Calculated properties

When ZnBe4Se5 in R3m is calculated with HSE06 hybrid DFT, the calculated lowest direct bandgap is 3.95 eV.

When Y₃IrI₃ in P6₃/mcm, hexagonal is calculated with r²SCAN+rVV10, the density ρ is 5.78 g cm⁻³, the signed distance to the hull of all other phases (positive above) is 233 meV atom⁻¹, the cohesive energy E_c is 4.65 eV per atom and the total DOS at the Fermi energy is 0.46 per eV per atom.

We ran HSE06 hybrid DFT on SrNpN₃ in Pm-3m, cubic and found that its calculated bandgap energy is 0.83 eV.

We ran DFT (PBE) on NaMg₂As₂H in P3m1, trigonal and found that its magnetic moment is 0.00 μB per atom.

We ran r2SCAN meta-GGA on Nb₄NiSi in P4/mcc, tetragonal and found that its density ρ is 7.96 g cm⁻³, its cohesive energy E_c is 6.24 eV per atom and its total DOS at the Fermi energy is 0.86 per eV per atom.

When CaMg3Ni2H8 in C2/c is calculated with r²SCAN+rVV10, without spin-orbit coupling, the m_e* is 1.12 m₀.

We ran r²SCAN+rVV10 on ZnThN2 in Cmc21 and found that its ε(0) is 18.5.

We ran QSGW on Sr(SCN)2 in C2/m and found that its QSGW direct band gap is 6.94 eV.

When potassium tetraselenoantimonate in I-43m, cubic is calculated with r²SCAN+rVV10, the density ρ is 3.70 g cm⁻³, the signed distance to the hull of all other phases (positive above) is -29 meV atom⁻¹ and the cohesive energy E_c is 3.07 eV per atom.

When KCd2 in Imma is calculated with PBEsol with the coupling to phonons, the Sommerfeld coefficient is 6.05 mJ/(mol K²).

We ran the Bethe-Salpeter equation (on r²SCAN's bands) on Na₂BaO(O₂) in P6₃mc, hexagonal and found that its BSE binding energy of the lowest singlet exciton is 2.121 eV, its energy of the first bright exciton relative to the lowest singlet exciton is 0.000 meV, its first bright exciton's total oscillator strength is 0.11 per nm³, its lowest bright exciton oscillator strength for optimally polarised light is 0.2 per nm³ and its exciton singlet–triplet splitting is 1039.9 meV.

When Cr₂S₂ICl in Pmm2, orthorhombic is calculated with r²SCAN+rVV10, the maximum eigenvalue of the hole effective-mass tensor is 5.12 m₀, the splitting between the top two valence bands at the VBM is 0.19 eV, the closest approach in energy of the next band to the lowest conduction band in the vicinity of the CBM is 0.02 eV and the minimum splitting between the top two valence bands near the VBM is 0.00 eV.